First-principles data

According to r2SCAN+rVV10, an O atom (in C4H12NO3Si; bonded to O and Si) of the adsorbed product of the step O-SiH2(NHtBu)* + O3 → O-SiH(NHtBu)(OOOH)* (earlier: SiH2(NHtBu)2 binds at O-H and loses NHtBu as tBuNH2) on α-cristobalite SiO2(101) with 4.9 single silanols per nm² (coverage 0.61 per nm²) (remark: the product may have lower forms) has a bond length d(O-O) of 1.46 Å, an O-Si bond distance of 1.67 Å and a Δz above the uppermost heavy atom of the adsorbate-free surface of 2.3 Å. According to HSE06+D3(BJ), a Se vacancy with added 2 F near the interface of amorphous Al2O3 on monolayer WSe2 (1.6 Å into the monolayer WSe2 from interface 1) (remark: one site in one model) has a spin-only total magnetic moment of the supercell, charge state 0 of 0.00 μ_B. At the PBEsol (partly with r2SCAN force constants) + T-matrix and Boltzmann transport level, Mn_{Ga} in corundum-type Ga2O3 (orientation-averaged, defect charge +1, spin moment 3 μ_B, concentration 1·10²⁰ cm⁻³, neglecting scattering by free electrons and holes) (remark: the same calculation in r2SCAN missed its lab check on dopants that give free carriers; the defect's scattering is probably a little low; leaves out scattering by the defect's spin or reorientation) shows a loss of lattice thermal conductivity (LTC) at 300 K of 3.7 % and an increase in thermal resistivity at 300 K of 2.5 m K/kW. At the ωB97M-V/SMD//B3LYP-D4 level, the oxidative attack of aqueous H2O2, accompanied by the F⁻ ion, on the Ge–Si bond of the SiGe model cluster GeH3-SiH3 (stepwise oxidation mechanism, with 3 additional explicit waters, etchant as a preformed complex at 1 M) (remark: this method missed its lab check; the change with temperature is unreliable; ωB97M-V's barriers for Ge and SiGe are far above those from measured etch rates) shows an overall free-energy barrier ΔG‡ (80 °C, largest climb from the reactants or any earlier minimum) of 104.2 kJ mol⁻¹ and a log₁₀(k_TST/s⁻¹) per bond (80 °C, [preassociated etchant] = 1 M) of -2.5. According to DFT (PBEsol), perovskite CaTiO3 with 1 Zn_Ti and 2 Ta_Ti substitutions in 8 formula units (most stable configuration found, fully relaxed, P1 symmetry, pseudocubic a ≤ b ≤ c) (remark: the same calculation in PBEsol on the r2SCAN+rVV10 structure missed its lab check) has an ε_∞ along a of 5.62, a high-frequency relative permittivity ε_∞ in the b direction of 5.62 and a high-frequency relative permittivity parallel to the c axis of 5.49. According to HSE06 hybrid DFT, the S_{C}–S_{C} pair in diamond (C) (charge +1, spin 1/2, about C2h symmetry, nucleus: C with 4 C at 1.52 to 1.56 Å, 2.91 Å from the atom with the most spin, mean of 4 alike) has a ¹³C hyperfine tensor eigenvalue with the smallest absolute value of 10.6 MHz, an intermediate-magnitude principal value of the ¹³C hyperfine tensor of 10.8 MHz, a ¹³C hyperfine tensor eigenvalue with the largest absolute value of 12.1 MHz and a core contribution to A_iso(¹³C) of 0.10 MHz. According to r2SCAN molecular dynamics, the recoil ejection of HfF from the surface of reconstructed bare monoclinic HfO2(001) with O then replaced by 2 F at 8.5 per nm² (outward normal recoil of the entire HfF group, E = 6.349 eV (1 Hf-O + 5 Hf-F bonds to the substrate, Hf depth 1.57 Å from the topmost atom), 1.06 nm² lateral cell, 0 K, 1 trajectory, ejected fragment = kicked atoms + ligands carried along − any that split off) (remark: may be off, as the trajectory didn't conserve energy well) has an upward displacement of the departing fragment at t = 310.56 fs of 3.51 Å and an upward displacement of the departing fragment at t = 391.56 fs of 4.00 Å. According to harmonic transition-state theory on RPBE//rev-vdW-DF2, N2_ads → 2 N_ads on Ir(211) (NH precoverage = 9.1 nm⁻²) (surface cell area 1.09 nm²) (remark: the barrier may be too high, as the path starts above the reactants' lowest state) has a log10 of the reverse rate coefficient in s⁻¹ per surface site at 300 °C, for unit coverages of the reacting species of 2.6 and a log10 of the reactive sticking probability at 300 °C, assuming no blocking by the layer of -32.7. At the LAK with a full core hole on r2SCAN geometries level, an O atom (neighbours Ga at 1.87 Å (which has 4 O), Ga at 1.87 Å (4 O), Ga at 1.92 Å (4 O)) in non-crystalline Ga-Zn oxide of metal composition Ga:Zn = 5:1 (non-defective cell, melt-quench realization 8, spectrum broadened by 1 eV, photon energies calibrated using the experimental ZnO peak) (remark: such values missed their lab check; a learned potential made the glass) shows an oxygen K-edge XAS onset (0.25 Mb cross-section threshold) of 533.52 eV, an O K-edge absorption centroid position in the 528–548 eV window of 538.49 eV and an energy of the absorption maximum in the single-peaked O K-edge spectrum of 535.4 eV. At the r2SCAN meta-GGA level, a Ga atom (bonded to 4 O; 3.73 Å from the defect) at an O vacancy holding two H (charge +2; as one H on metal and a hydroxyl; the missing O was bonded to 2 In and 1 Ga; nearest metals Ga at 1.9 Å, In at 2.2 Å, In at 2.2 Å, In at 3.4 Å and In at 3.7 Å) in non-crystalline In-Ga oxide of metal composition In:Ga = 2:1 (remark: not checked against measurements; a learned potential made the glass; without the cell's charged background, about 0.2 eV higher per unit of positive charge; with the core hole its sign may differ) shows a Ga 1s binding energy shift in the initial-state approximation, relative to the Ga mean in the pristine film of -0.38 eV and a Ga 1s BE shift (initial state only, same atom, defective minus pristine) of -0.01 eV. According to r2SCAN on r2SCAN+rVV10 geometries, intact adsorbed aniline on amorphous Ta2O5 bearing 4.7 OH groups per square nanometer (0.79 nm⁻² coverage) (remark: one small patch, and a learned potential made the glass; the surface is metastable, as it has a lower form) has an adsorbate-induced vacuum level shift relative to the adsorbate-free surface of -0.12 eV. At the RPBE ΔSCF on r2SCAN+rVV10 geometries level, a surface Pd atom (bonded to H and 9 Pd, and to B of the adsorbate; 0.1 Å above the adsorbate-free surface's top heavy atom; one of 2 alike) beside reacted B2H6 (split into B2H5 (on Pd) and H (on Pd)) on adsorbate-free Pd (111) facet (0.95 nm⁻² coverage) (remark: its lab check passed, but had no case like this; other products may be lower) shows a Pd 3d5/2 binding energy (referenced to the Fermi level, calibrated to one measured line) of 335.60 eV and a binding energy offset of the palladium 3d5/2 photoemission peak from the substrate's own peak of 0.52 eV. According to r2SCAN meta-GGA, Br_{i} in Ni2Si in Pnma (metastable kick-out configuration, Br on an Si site, neighbours 10 Ni and 1 Si, displaced Si forms an Si-on-Ni antisite, Ni relaxed off-lattice, 0.19 Å from nearest ideal Si site) has a ħω_min of the three Br normal modes (frozen host) of 17 meV, a Br LVM energy (middle of 3 modes, fixed host) of 19 meV and a highest vibrational mode energy ħω of Br (host atoms fixed) of 24 meV. According to r2SCAN meta-GGA, the 21 O atoms (those within 4 Å of the defect) at an O vacancy with one H 3.6 Å away (charge -1; as H on metal; the missing O was bonded to 1 In and 2 Ga; the metals nearest to the vacant site are In at 1.5 Å, Ga at 1.7 Å, In at 2.5 Å, Ga at 3.0 Å and Ga at 3.3 Å) in non-crystalline In-Ga oxide of metal composition In:Ga = 1:2 (remark: not checked against measurements; a learned potential made the glass; metals trap two of the electrons, and in HSE06 such forms are almost never as stable as charge +1; without the cell's charged background, about 0.2 eV higher per unit of positive charge) has a mean initial-state O 1s core-level shift (CLS) in binding energy vs. the same atoms without the defect of -0.11 eV. At the r2SCAN-D4//ωB97X-D3(BJ) level, gaseous RuOBr4 (name: tetrabromooxoruthenium) (remark: not checked against measurements; this method's vertical and adiabatic electronic energies are in an impossible order, so at least one is poor) shows an IE_v of 9.07 eV and an adiabatic ionisation potential (AIP) for forming the rearranged cation of 9.39 eV. According to optB88-vdW//rev-vdW-DF2, HCHO* dissociation to HCO* and H* on the PhEt-covered Mo(110) surface (1.7 PhEt/nm²) (1.75 nm² cell, PhEt: ethylbenzene) (remark: the same calculation in rev-vdW-DF2 missed its lab check on clean surfaces' barriers; the search may have missed a lower arrangement of the layer; the clean surface's cell may differ in width) has a transition-state destabilization relative to the clean surface, both energies referenced to the gas (positive = less stable) of -0.01 eV. At the r2SCAN-D4/SMD//B3LYP-D4 level, the aqueous cleavage of the Si-O bond of Si(OH)2F-OSiH3 (a cluster model of SiO2) by HF2⁻ (no further explicit waters, etchant at 1 mol/L, associative path) (remark: this method missed its lab check; with so few waters the separated reactants lie too high, so the etchant seems too reactive) shows a G_rel of the reactant complex (RC) at 25 °C, with the infinitely separated reactants set to zero of -19.1 kJ mol⁻¹, a Gibbs energy of activation Δ‡G for TS1 measured from the isolated reactants (formation of the Si-F bond, 25 °C) of 4.2 kJ mol⁻¹, a G_rel of the intermediate (adduct, 25 °C, separated reactants as reference) of -12.0 kJ mol⁻¹, a relative Gibbs energy of TS2 (Si-O cleavage and H transfer, 25 °C, separated reactants = 0) of 15.6 kJ mol⁻¹ and a G(product complex) − G(separated reactants) at 25 °C of -29.3 kJ mol⁻¹. According to G0W0@ωB97X-D3(BJ)//ωB97X-D3(BJ), gaseous W(NO) (name: nitrosyltungsten) (remark: not checked against measurements; a ground state's spin is unsure; spin-contaminated) has an electron binding energy of occupied level 7, numbered downward from the highest with degenerate levels taken together of 15.3 eV, an electron binding energy of occupied level 8, numbered downward from the highest with degenerate levels taken together of 15.8 eV, an electron binding energy of occupied level 9, numbered downward from the highest with degenerate levels taken together of 20.4 eV, an electron binding energy of occupied level 10, numbered downward from the highest with degenerate levels taken together of 21.4 eV and an electron binding energy of occupied level 11, numbered downward from the highest with degenerate levels taken together of 33.5 eV. According to r2SCAN meta-GGA, the H_{i}–H_{i} pair in rhombohedral LaAlO3 in R-3c (charge state 0) has a ⟨q_Bader⟩ over 4 O atoms at 4.2 Å from the defect centre of -1.55 e. According to r2SCAN meta-GGA, the Si_{Ga}–Ca_{Ga} pair in GaN (charge state 0) has a q_Bader(N) for one atom 3.5 Å from the defect center of -1.62 e, a q_Bader(N) for one atom 3.7 Å from the defect center of -1.67 e, a q_Bader(Ga) for one atom 4.1 Å from the defect center of 1.62 e, a ⟨q_Bader⟩ over 3 Ga atoms at 4.2 Å from the defect centre of 1.61 e and a q_Bader(Ga) for one atom 4.8 Å from the defect center of 1.61 e. At the r2SCAN meta-GGA level, an O atom (bonded to 1 Ga and 2 Zn at 1.85 to 1.92 Å) (the higher in coupling of 2 such) in amorphous oxide with a metal composition of In:Ga:Zn = 1:3:6 (non-defective cell, melt-quench realization 6) (remark: such values missed their lab check; a learned potential made the glass) shows a ¹⁷O quadrupolar coupling constant C_Q of 5.55 MHz and a η_Q of 0.46. At the DD-RSH-CAM level, Sn_{Mg} in ordered Mg0.75Cd0.25Te in P-43m (alloy with ordered site occupancies) shows a highest stable charge state of 2 e. At the r2SCAN meta-GGA level, interstitial H in amorphous In-Ga-Mg oxide (In:Ga:Mg = 1:1:1) (mean over sites) (remark: a learned potential made the glass; not checked against measurements; some of its traps are shallow in r2SCAN, and may ionise in a larger cell) shows a hydride-to-hydroxyl conversion energy at charge -1 with two electrons trapped beside the OH of -0.44 eV. According to r2SCAN+rVV10, the band of the rock of NH2 bonded to two Si (one mode per cell) at the reacting site after the step N-H* + MoF6 → N-MoF5* + HF on β-Si3N4(0001) with 6.0 NH2/nm² and 6.0 NH/nm² (cell area 1.5 nm²) (remark: other bonds also changed, which the equation doesn't show; the product may have lower forms) has a proportion of the band due to the named motion of 75 %. At the transition-state theory on rev-vdW-DF2//r2SCAN+rVV10 level, the ligand transfer F* + Htfac → tfac* + HF (tfac = trifluoroacetylacetonate), which hands tfac to a top Zn atom (originally bonded to 4 F and 1 O) on fluorinated w-ZnO(10-10) (11.9 F/nm²) (1.34 nm² surface cell) (remark: r2SCAN+rVV10 missed its lab check on barriers; a higher saddle may lie on the way; the barrier may be largely the molecule's release from another site; the products lie above the transition state; the surface is metastable, as it has a lower form) shows a log10 of the rate constant (s⁻¹) from the adsorbed state at 150 °C of 7.2, a log10 of the rate constant (s⁻¹) from the adsorbed state at 250 °C of 8.1 and a log10 of the rate constant (s⁻¹) from the adsorbed state at 350 °C of 8.7. At the PBEsol on HSE06 geometries level, the V_{O}–V_{O} pair in ZrSiO4 in I4_1/amd (charge -3, spin 1/2, about C1 symmetry, nucleus: Zr with 6 O at 2.20 to 2.68 Å and 1 Zr at 3.09 Å, with the most spin) (remark: hardly checked against measurements for such a metal; the orbital term is left out, and may be large; the isotropic part lacks core polarization) shows a b(⁹¹Zr) (axial hf coupling, A∥ = a + 2b) of 14.2 MHz. At the PBEsol + Kubo-Greenwood level, randomly placed Mo atoms on Ni sites in NiSi in Pnma (3.1 per 100 lattice sites, or 6% of the Ni sites, atoms at rest, averaged over directions) (remark: a cell changed shape, which a film might not allow) shows a residual resistivity ρ_0 of 76.9 μΩ cm and a ρ_res/c (c = defect concentration) of 25 μΩ cm per % of sites. At the harmonic transition-state theory on RPBE//rev-vdW-DF2 level, the surface reaction of adsorbed Al(CH3)2Cl2 with adsorbed Cu, giving adsorbed Al(CH3)Cl2 and Cu(CH3), on the mixed Al/Cu-terminated (001) face of η2-CuAl with axes ordered b < c < a (remark: the saddle is only one stage's, and another may be higher; DFT didn't follow the whole path) shows a log10 k_fwd (s⁻¹ per site, unit coverages) at 200 °C of 4.3, a log10 k_fwd (s⁻¹ per site, unit coverages) at 300 °C of 5.6, a log10 k_fwd (s⁻¹ per site, unit coverages) at 400 °C of 6.6 and a log10 of the reverse rate coefficient in s⁻¹ per surface site at 300 °C, for unit coverages of the reacting species of 1.6. At the ωB97M-V//ωB97X-D3(BJ) level, the exchange reaction SiH2I2(g) + SiF4(g) → SiHFI2(g) + SiHF3(g) (remark: not checked against measurements) shows a reaction enthalpy ΔH_r (298 K) of 10.5 kJ mol⁻¹, a free enthalpy of reaction Δ_rG at 100 °C and 1 bar of 3.3 kJ mol⁻¹, a free enthalpy of reaction Δ_rG at 200 °C and 1 bar of 1.4 kJ mol⁻¹, a free enthalpy of reaction Δ_rG at 300 °C and 1 bar of -0.4 kJ mol⁻¹ and a free enthalpy of reaction Δ_rG at 400 °C and 1 bar of -2.3 kJ mol⁻¹. According to DD-RSH-CAM, Ba_{In} in bixbyite In2O3 in Ia-3 (site 8a, first coordination shell 6 × O, average site–O distance 2.18 Å) (remark: a lower state may be missing; a further charge may be stable; this method missed its lab check) has a highest stable charge state of 1 e. At the r2SCAN meta-GGA level, Ag_{Mg} in ordered Mg0.5Zn0.5O in Pmc2_1 (alloy with ordered site occupancies) shows a silver Bader net charge at a total defect charge of +1 of 0.97 e, a silver Bader net charge at a total defect charge of 0 of 0.83 e and a silver Bader net charge at a total defect charge of -1 of 0.50 e. At the ωB97M-V/C-PCM//B3LYP-D4 level, the aqueous reaction HOCl + H16OSi10 (SMILES O[SiH]1[SiH]2[SiH2][SiH]3[SiH2][SiH]([SiH2]2)[SiH2][SiH]1[SiH2]3) → HCl + H16O2Si10 (SMILES O[Si]1(O)[SiH]2[SiH2][SiH]3[SiH2][SiH]([SiH2]2)[SiH2][SiH]1[SiH2]3) (in pure water, 1 M undissociated molecules, continuum solvation only) (remark: checked against only a few measurements) shows a Δ_rG(25 °C) of -348.0 kJ mol⁻¹.